First-principles data

Within r2SCAN meta-GGA, GaNb8 [Fmmm] is found to have a lowest optical-branch frequency at the BZ center (negative for an imaginary mode) of 82.25 cm-1. fluorite CaF2 (-0.75% uniaxial strain along [110]) was studied in DFT (PBEsol), where its lowest optical-branch frequency at the BZ center (negative for an imaginary mode) equals 245.4 cm-1, its κ_l,avg (300 K) equals 8.917 W/(m·K) and its κ_l,avg (300 K, no isotope scattering) equals 8.957 W/(m·K). Experimentally, unstrained CaF2 (Fm-3m) has a thermal conductivity of 10 W/(m K) (300 K). Within r2SCAN meta-GGA, CdAl2Se4 [Cccm] is found to have a lowest optical-branch frequency at the BZ center (negative for an imaginary mode) of -61.50 cm-1. SnC [P4_2/mnm] was studied in r2SCAN meta-GGA, where its lowest optical-branch frequency at the BZ center (negative for an imaginary mode) equals 49.78 cm-1. Within MACE-MPA-0 (machine-learned potential), Hf3Zn2In [P4/mmm] is found to have a lowest optical-branch frequency at the BZ center (negative for an imaginary mode) of 63.66 cm-1. Within PET-OMAD-S (machine-learned potential), HgZrSe2 [R-3m] is found to have a lowest optical-branch frequency at the BZ center (negative for an imaginary mode) of 22.31 cm-1. Within DFT (PBEsol), Zr2LaKO6 [Imm2] is found to have a lowest optical-branch frequency at the BZ center (negative for an imaginary mode) of -92.63 cm-1, a ⟨ε_∞⟩ of 4.902 and a long-wavelength refractive index n_∞ averaged over polarisation directions of 2.214. Within rVV10, ordered In0.5Ga0.5Se [P3m1] (at 2 GPa) is found to have a lowest optical-branch frequency at the BZ center (negative for an imaginary mode) of 25.86 cm-1. Within MACE-MPA-0 (machine-learned potential), MoSi2-type Au2Al [I4/mmm] (+0.5% biaxial strain in the (001) plane) is found to have a lowest optical-branch frequency at the BZ center (negative for an imaginary mode) of 85.40 cm-1. Within DFT (PBEsol), MoNb4 [I4/m] (+0.5% biaxial strain in the (001) plane) is found to have a lowest optical-branch frequency at the BZ center (negative for an imaginary mode) of 166.7 cm-1. Within DFT (PBEsol), Ta6O [C2/m] (at 10 GPa) is found to have a lowest optical-branch frequency at the BZ center (negative for an imaginary mode) of 97.03 cm-1. BeMgGeSiAs4 [I-4] was studied in HSE03, where its lowest optical-branch frequency at the BZ center (negative for an imaginary mode) equals 94.35 cm-1. Al6PAs5 [C222] (+0.75% biaxial strain in the (001) plane) was studied in DFT (PBEsol), where its lowest optical-branch frequency at the BZ center (negative for an imaginary mode) equals 88.94 cm-1, its κ_l,avg (300 K) equals 41.81 W/(m·K) and its κ_l,avg (300 K, no isotope scattering) equals 41.81 W/(m·K). Within r2SCAN meta-GGA, ZnLi2GeTe4 [I-4] is found to have a lowest optical-branch frequency at the BZ center (negative for an imaginary mode) of 45.62 cm-1. Within r2SCAN meta-GGA, ordered Mg0.2Hg0.6Zn0.2Te [R3m] (at 3 GPa) is found to have a lowest optical-branch frequency at the BZ center (negative for an imaginary mode) of 12.00 cm-1. Ga3PtSc2 [P3m1] was studied in HSE06 hybrid DFT, where its lowest optical-branch frequency at the BZ center (negative for an imaginary mode) equals 98.76 cm-1.